HSE06-D3(BJ)//r2SCAN+rVV10 with a ωB97M-V cluster correction run on silicon (001)-2x1 passivated with chlorine except at the sites involved, reaction SiH3Cl(g) → SiH2Cl* + H* (dissociative adsorption) at the two atoms of one dimer (bare Si and bare Si), 2.36 nm² cell (remark: not checked against measurements) finished: reactant Ead (negative for exothermic adsorption) = -0.68 eV, reaction energy relative to the separated reactants = -2.49 eV
ωB97M-V with measured sublimation enthalpies run on Mo(PF₃)₆ (g) + 6 N₂O (g) = Mo (s) + 6 POF₃ (g) + 6 N₂ (g) (remark: this method missed its lab check) finished: ΔH_rxn(298 K) = -20.66 eV
r2SCAN+rVV10 run on (001)-oriented polar orthorhombic HfO₂ (space group Pca2_1) between short-circuited niobium-terminated NbN(111) electrodes, 8 cation planes thick, rock-salt NbN strained to fit the film, abrupt single-domain model, polarization counted from cubic fluorite, planes counted from the interface that the polarization points away from (remark: not checked against measurements) finished: local density of states at the Fermi energy in cation plane 1 = 0.16 per eV per cation, local density of states at the Fermi energy in cation plane 2 = 0.010 per eV per cation, local density of states at the Fermi energy in cation plane 3 = 0.00043 per eV per cation, local density of states at the Fermi energy in cation plane 4 = 4.8e-05 per eV per cation, local density of states at the Fermi energy in cation plane 5 = 5.5e-05 per eV per cation, local density of states at the Fermi energy in cation plane 6 = 0.00074 per eV per cation
r2SCAN on HSE06 geometries run on rutile (titanium dioxide), H in an interstitial position, charge 0, spin 1/2, about C1 symmetry, nucleus: Ti with 6 O at 1.90 to 2.01 Å, 3.56 Å from the atom with the most spin (remark: hardly checked against measurements for such a metal; much of the isotropic part may be the PAW potential's error; the orbital term is left out, and may be large; in a test radical the isotropic part was over 25% off the all-electron value) finished: A_iso(⁴⁷Ti) = -2.78 MHz
HSE06-D3(BJ)//r2SCAN+rVV10 run on amorphous HfO2 with 6.7 F per nm², ligand transfer F* + AlCl(CH3)2 → Cl* + AlF(CH3)2, which hands Cl to a top Hf atom (originally bonded to 5 F and 1 O), 1.19 nm² cell (remark: r2SCAN+rVV10 missed its lab check on barriers; a higher saddle may lie on the way; a lower path may exist; one patch of a glass that a learned potential made; the barrier may be largely the molecule's release from another site; the surface is metastable, as it has a lower form) finished: activation energy from the adsorbed state = 0.91 eV, transition-state energy relative to the separated reactants = -1.15 eV, Ea,rev (from the adsorbed products) = 0.76 eV, highest overall barrier between any state and a later state, with the desorption step counted = 2.05 eV
r2SCAN+rVV10//rev-vdW-DF2 run on WOCl₂ adsorbate on W(110) (remark: the same calculation in rev-vdW-DF2 missed its lab check; may be bound too weakly, as this method favours another spin; some starts fell apart, so it may be short-lived) finished: binding energy to the surface (negative if bound) = -5.51 eV, ΔE_form (ref. W(s), HCl(g), H₂O(g), H₂(g)) = -3.97 eV
RPBE ΔSCF on r2SCAN+rVV10 geometries run on clean Ru(0001) surface, C atom (in C4CrO4; bonded to O and Cr, and to 2 Ru of the surface) of reacted Cr(CO)6 (split into C4CrO4 (on Ru) and 2 × CO (on Ru)), coverage 0.99 per nm² (remark: not checked against measurements; other products may be lower) finished: carbon 1s binding energy plus the work function of the adsorbate-free surface, relative to the 1s binding energy of carbon bonded to oxygen and chromium in Cr(CO)₆ vapor = -3.52 eV
r2SCAN ΔSCF on r2SCAN+rVV10 geometries run on OH/H₂O-terminated GaN(0001) (3:1, one adsorbate on each top Ga atom), Hf atom (in Cl3Hf; bonded to 3 Cl, and to 3 O of the surface) of the adsorbed product of the step O-H* + HfCl4 → O-HfCl3* + HCl, coverage 0.95 per nm² (remark: its lab check passed, but had no case like this; the slab has an unscreened polarization field; the surface is metastable, as it has a lower form; the slab's own field lowers the top's lines by roughly 0.2 eV against the substrate's; its calibration, in a metal, may not carry over; the product may have lower forms; less sure for a transition metal in a compound) finished: Hf 4f7/2 BE (vs. E_vac of the adsorbate-free surface, one-point calibration to experiment) = 22.04 eV
rev-vdW-DF2 run on dissociation of adsorbed Si₂Cl₆ into adsorbed SiCl₂SiCl₃ and Cl on O-covered, Si-terminated tetragonal MoSi₂(112) (9.7 O nm⁻²), 1.24 nm² cell (remark: the layer has a lower arrangement that the search missed; the surface itself rearranges; counts from the reactant's rearranged layer; the search may have missed a lower arrangement of the layer; may include a further rebuilding of the surface; the barrier may be too low, as DFT didn't follow the whole path) finished: Si-Cl bond length in the transition state (breaking bond) = 2.84 angstrom, magnitude of the imaginary vibrational wavenumber at the saddle point, slab kept rigid = 41 cm⁻¹, net Bader charge of the adsorbate at the transition state = -0.53 e, ZPE correction to Ea,fwd = -0.04 eV
GGA-PBEsol run on Te-doped t-ZrO₂ (P42/nmc, 3.12% Te on cation sites), stress-free, one quasi-random Zr31TeO64 cell (remark: the same calculation in r2SCAN+rVV10 missed its lab check) finished: energy relative to the polar o-phase (Pca2_1) = 34.8 meV per formula unit
DLPNO-CCSD(T)/CBS//B3LYP-D4 plus ωB97M-V/SMD solvation run on the aqueous cleavage of the Si-N bond of Si(NH2)3-NH2 (a cluster model of silicon nitride) by NH2OH (by its O), 3 further explicit waters, etchant at 1 mol/L, associative path (remark: this method missed its lab check; ωB97M-V's Si-N barriers are far below those from measured etch rates) finished: free energy of activation ΔG_act (25 °C, max. rise from reactants or any prior minimum) = 68.8 kJ mol⁻¹, common logarithm of the transition-state theory (TST) rate per bond per second in 1 molar etchant at 25 °C = 0.7
r2SCAN+rVV10 run on β-Si3N4(0001) with 6.0 NH2 and 6.0 NH per nm², reaction N-Hf(C5H5)(NMe2)2* + NH3 → N-Hf(C5H5)(NH2)(NMe2)* + HNMe2 (co-reactant's ligand exchange; following N-H* + HfCp(NMe2)3 → N-Hf(C5H5)(NMe2)2* + HNMe2; the grafted Hf is bonded to one NH of the surface), 1.50 nm² cell (remark: not checked against measurements) finished: pre-reaction adsorption energy, negative when bound = -0.34 eV, E_rxn (separated products vs. separated reactants) = 0.10 eV, overall reaction energy at the best site found, separated reactants to separated products = -0.15 eV, energy change from separated reactants to products still adsorbed on the surface = 0.04 eV, energy of desorption of the gaseous product = 0.06 eV
LAK ΔSCF on r2SCAN geometries run on amorphous InGaZnO₄ quenched at 270 K/ps, Zn atom (neighbours O at 1.97, 1.99 and 2.07 Å; H at 1.63 Å; nearest metal Zn at 2.91 Å; 1.63 Å from the defect) at an O vacancy holding two H (charge +2; as one H on metal and a hydroxyl; the missing O was bonded to 2 In and 2 Zn; nearest metals Zn at 1.7 Å, Zn at 1.9 Å, In at 2.9 Å, In at 3.4 Å and Ga at 3.5 Å) (remark: not checked against measurements; a learned potential made the glass; includes a lasting rearrangement of the glass; without the cell's charged background, about 0.2 eV higher per unit of positive charge) finished: Zn 2p core-level shift (CLS) from the mean Zn binding energy in the pristine film = 0.30 eV
PBE0-D3(BJ)//ωB97X-D3(BJ) run on the gas-phase ion-pair formation e⁻ + (COF)2 → FCO⁺ + FCO⁻ (much stretched) + e⁻, parent molecule: oxalyl fluoride (remark: not checked against measurements) finished: thermodynamic threshold energy at 0 K = 10.98 eV
r²SCAN run on BeO (wurtzite), Mg content 16.7% of cation sites, stress-free, one quasi-random Be40Mg8O48 cell (remark: not checked against measurements) finished: thickness-extensional coupling factor squared, k_t² = 3.3 %
PBEsol on HSE06 geometries run on zinc-blende GaP (F-43m), interstitial Ga, charge 0, spin 1/2, about Cs symmetry (remark: this charge is never the stable one; the state is in doubt) finished: sum of Ga atomic spin populations = 0.63 electrons, sum of P atomic spin populations = 0.37 electrons